Computed values

rev-vdW-DF2 gives the band of the Si-C stretch of CH2 bonded to C and Si (mixed with the skeletal bend at Si bonded to C, two Cl and O; one mode per cell) at the reacting site after the step O-H* + Si(nPr)Cl3 → O-Si(nPr)Cl2* + HCl on amorphous SiO2 with a surface OH density of 4.1 nm⁻² (1.5 nm² supercell) (remark: not checked against measurements; one small patch, and a learned potential made the glass; the product may have lower forms) an infrared intensity (per cell, field normal to the surface) of 2.2 km/mol.